First-principles data

formula	symmetry	system	theory	result
CoNi3Ge2Si2	Pm	+1.5% uniaxial strain along [001]	r2SCAN+rVV10	calculated bandgap energy 0.00 eV
monoclinic Co₃Mn₄O₈	C2/m, #12	-	PBE+U	net spin moment 0.33 μ_B/atom